Simulation summary

DFT (r2SCAN) predicts that Nb3IrRu2 intermetallic in P4/mmm (remark: without LO-TO splitting) has a maximum zone-center phonon frequency (no LO-TO splitting) of 233 cm^-1.